Within LAK on r²SCAN geometries, a Zn atom (neighbours O at 1.92, 1.96 and 1.98 Å; H at 1.62 Å; nearest metal Zn at 2.74 Å; 1.62 Å from the defect) at interstitial H (charge -1; as H on metal; nearest metals Zn at 1.6 Å, Zn at 1.7 Å, Ga at 3.7 Å, In at 3.8 Å and Zn at 3.9 Å) in low-density a-InGaZnO₄ (ρ = 4.75 g/cm³) (remark: such values missed their lab check; a learned potential made the glass; usually not the lowest form at this charge; includes a lasting rearrangement of the glass) is found to have a nuclear quadrupole coupling constant C_Q of ⁶⁷Zn of -13.7 MHz and an EFG asymmetry parameter η of 0.56.
Within rev-vdW-DF2//r²SCAN+rVV10, the reaction O(surface) + 2 HF(g) → 2 F(surface) + H2O(g) on rearranged form of fluorinated β-Ga2O3(010), with terminal F and bridging F, after replacing 0.7 O per nm² by 2 F each (1.37 nm² cell) (remark: not checked against measurements) is found to have a mean ΔE_rxn from zero up to this coverage of -0.53 eV.
the gas-phase dissociative electron attachment e⁻ + Nb(NtBu)Br2 → NbBr2⁻ + NtBu was studied in ωB97M-V//ωB97X-D3(BJ) (remark: not checked against measurements; a ground state's spin is unsure), where its thermodynamic threshold energy at 0 K equals 3.64 eV.
Within B3LYP-D4/C-PCM, the first intermediate in the wet etching of silicon nitride by HF₂⁻(aq), modeled as Si-N bond breaking in the SiF₃-NHSiH₃ cluster (3 further explicit waters, etchant at 1 mol/L, associative path; at this point: adduct) is found to have a Si–N distance to the leaving group of 1.729 angstrom.
Within ωB97X-D3(BJ), the gas-phase ZnCl₂ + SiH₃ → ZnCl + SiH₃Cl abstraction transition state (doublet path) is found to have a Zn-Cl distance (breaking bond) of 2.39 angstrom, a MBO(Zn–Cl) for the breaking bond of 0.49, a bond-forming Si···Cl distance of 2.32 angstrom and a Si–Cl Mayer bond order (forming bond) of 0.67.
Within HSE06 on r²SCAN+rVV10 geometries, a 180° domain wall of (100) orientation in HfO₂ in its polar orthorhombic Pca2_1 structure (with the tetragonal pattern kept and the polar layers in register, at +2% biaxial strain across the polar axis) (remark: not checked against measurements) is found to have a DW energy of 158.1 mJ/m² and a coherent domain-wall motion barrier per step, with O kept in its cation tetrahedron of 128.3 mJ/m².
the reaction Ru(C6H6)(chd)* → Ru(cyclo[CCHCHCHCHCH])(chd)* + H* on Ru(0001) precovered with 3.8 CO per nm² (1.59 nm² cell, chd: 1,3-cyclohexadiene) was studied in r²SCAN+rVV10//rev-vdW-DF2 (remark: the same calculation in rev-vdW-DF2 missed its lab check on clean surfaces' barriers; the clean surface's cell may differ in width), where its ETS(covered) − ETS(clean), both relative to the gas phase equals 0.01 eV.
gaseous CMe2 (name: dimethylcarbon) was studied in ωB97M-V//ωB97X-D3(BJ) (remark: a ground state's spin is unsure), where its spin multiplicity of the ground state equals 1.
Sn(NMe2)4 adsorbed on α-cristobalite SiO2(101) with 2.4 OSiMe3 and 2.4 OH per nm² (coverage 0.61 per nm², intact) was studied in r²SCAN+rVV10 (remark: one of several forms of this termination; at best metastable, as a reacted form is lower in r2SCAN+rVV10), where its total Bader charge summed over the adsorbate atoms, net of nuclear charge equals 0.07 e and its vacuum level shift ΔE_vac due to adsorption equals -0.20 eV.
Within r²SCAN ΔSCF on r²SCAN+rVV10 geometries, an N atom (bonded to 2 C and Ta, and to Ti of the surface; one of 3 alike) of intact adsorbed Ta(NMe2)5 on bare TiN (100) substrate (coverage 0.86 per nm²) (remark: its lab check passed, but had no case like this) is found to have a N 1s core-level binding energy (CLBE, Fermi-level reference, aligned to one measured peak) of 398.93 eV, a N 1s relative binding energy (substrate line set to zero) of 1.71 eV, a ΔBE_initial(N 1s) vs. substrate peak of 0.66 eV and a final-state (screening) contribution to the N 1s binding energy shift from the substrate line of 1.05 eV.
Within ωB97M-V//ωB97X-D3(BJ), the gas-phase fragmentation [IrO(OH)₂]⁺ → [IrO(OH)]⁺ + OH (remark: not checked against measurements) is found to have a fragmentation energy at 0 K of 3.28 eV.
Within ωB97M-V//r²SCAN+rVV10, H2 adsorbed on amorphous Al2O3 with 7.2 OH per nm², carrying the product of Mo(cht)(CO)3 → Mo(cht)(CO)2* + CO (1.11 nm² cell) (remark: not checked against measurements; one patch of a glass that a learned potential made; the slab has a lower form) is found to have an energy change on adsorption of the intact molecule (negative if bound) of -0.16 eV.
The point defect Oᵢ in 4H-SiC (in the lowest form on its migration path) was studied in DFT (r2SCAN) (remark: unreliable, as a carrier is only weakly bound; not checked against measurements), where its lowest principal value of the elastic dipole tensor for q = -2, EF = E_VBM (positive = expansive) equals 10.8 eV, its P2 (principal elastic dipole components ordered P1 ≤ P2 ≤ P3, positive = expansive), q = -2, EF = E_VBM equals 10.8 eV and its maximum eigenvalue of the elastic dipole tensor Pij for q = -2 and EF = E_VBM (positive = expansive) equals 21.9 eV.
The V_Ge–Fᵢ pair in diamond-cubic Ge [Fd-3m] (at the measured lattice, charge +1, atom: Ge with 1 F at 1.84 Å and 3 Ge at 2.42 to 2.46 Å, 1.8 Å from the defect) was studied in DFT (r2SCAN), where its ground-state q_Bader(Ge) equals 0.52 e and its Ge Bader charge variation ΔQ with respect to the perfect lattice equals 0.52 e.
a parallel bilayer of PtS2 on HfS2 with its upper layer shifted 5/6 of the cell's long diagonal from AbC CaB stacking (sites lettered from the bottom, anions in capitals, strained to a common lattice, AbC AbC is at 1/3) was studied in r²SCAN+rVV10 (remark: not checked against measurements), where its E_rel (reference: AbC AbC stacking) equals 58.88 meV per unit cell, its interlayer separation measured between the facing planes of atoms equals 3.384 angstrom and its ΔV (top vacuum − bottom vacuum) equals 31.1 mV.
a freestanding ZrO₂ membrane with (100) faces and 6 cation layers, derived from the centrosymmetric Pbcn polymorph (indexed on a 5.0 × 5.6 × 5.2 Å cell, with 2 H2O taken up on each face per 29 Å² cell) was studied in LDA on r²SCAN+rVV10 geometries (remark: not checked against measurements), where its polymorph energy of the bulk from which the slab was cut, measured from the monoclinic (P21/c) bulk equals 198.1 meV per cation.
SiH₃I_ads → SiH₃_ads + I_ads on silicon-terminated TiSi₂(111) with the C54 structure was studied in harmonic transition-state theory on r²SCAN+rVV10//rev-vdW-DF2 (remark: the same calculation in rev-vdW-DF2 missed its lab check on barriers; it probably has a faster way to split), where its log10 of the reverse rate constant in s⁻¹ at 300 °C, per site at unit coverages equals 3.9 and its log10 γ at 300 °C, γ = reaction probability per gas-surface collision equals -3.0.
Tetrakis(dimethylamido)molybdenum adsorbed on a full inhibitor layer of bis(dimethylamino)dimethylsilane (bound by SiMe2(NMe2)2 → SiC6H17N2* + ½ H2; 2.0 per nm²) on bare Mo(110) slab (1.54 nm² cell) was studied in r²SCAN+rVV10 (remark: not checked against measurements), where its energy change on adsorption of the intact molecule (negative if bound) equals -0.55 eV.
hexagonal AlN (layered, basal planes fixed flat) with site occupancies of 8.33% Be (cation) and 8.33% O (anion) (stress-free, one quasi-random Al44Be4N44O4 cell) was studied in HSE06 on r²SCAN+rVV10 geometries (remark: not checked against measurements), where its ΔE relative to wurtzite equals 219.4 meV per formula unit.
Within hybrid DFT (HSE06), H interstitial near the amorphous HfO₂/amorphous InGa₃Zn₂O₈ interface (6.0 Å into the amorphous HfO2 from interface 2, bonded to 1 O at charge +1, bonded to 2 Hf at charge -1) (remark: one site in one model; not converged with the cell's size; this method missed its lab check) is found to have an effective correlation energy U for defect charge q = 0 of -3.88 eV.
Within TASK on r²SCAN geometries, Lu-doped InGaZnO₄ (R3m, 11.1% of In sites substituted, 1.4×10²¹ cm⁻³) (crystal with Ga and Zn in separate layers, periodic array of neutral dopants, at the undoped r2SCAN lattice, no spin-orbit coupling) (remark: not checked against measurements) is found to have a v_doped/v_undoped (conduction band velocity, supercell folding corrected, at the filling level for one electron per dopant) of 1, a spectral weight of the unfolded conduction band at the level corresponding to one electron per dopant of 97 %, a Lu contribution to the conduction band at the energy reached by filling it with one electron per dopant of 0.7 % and a percentage contribution of the replaced atom to the undoped conduction band, at the level it would fill to if each dopant gave one electron of 2.8 %.
monoclinic B5 Ca2 Os3 [C2] (r2SCAN structure, axes b < c < a) was studied in HSE06 + Boltzmann transport with a constant mean free path (remark: the same calculation in r2SCAN missed its lab check; the mean Hall coefficient's sign depends on the scattering that is assumed), where its ordinary Hall effect (OHE) coefficient averaged over orientations at 295 K (weak field, negative for electrons) equals -1.06 ×10⁻¹⁰ m³/C.
Within hybrid DFT (HSE06), Zr on Si's site in zinc-blende SiGe [F-43m] (an ordered alloy, in its lowest form at each charge) (remark: not checked against measurements) is found to have a relaxation volume of the defect with charge 0 of 7.3 Å^3, a slope of the defect formation energy versus biaxial strain in the (001) plane (tensile positive) for charge state 0 of -50 meV/%, a minimum ∂E_form/∂ε over orientations, uniaxial tension along [110] with lateral relaxation, charge state 0 of -82 meV/% and a dE_f/dε for uniaxial stress ∥ [110] (ε > 0 in tension, q = 0, max. over orientations) of 34 meV/%.
Within B2GP-PLYP-D3(BJ)//ωB97X-D3(BJ), the gas-phase ion-pair formation e⁻ + CoMe2 → CoMe⁺ + CH3⁻ + e⁻ (remark: not checked against measurements) is found to have a thermodynamic threshold energy at 0 K of 9.64 eV.